First-principles data

r²SCAN-L run on niobium tungsten oxide Nb3WO8 [Pm-3m], +2.4% uniaxial strain along [111] finished: average volume per atom = 10.3 Å^3/atom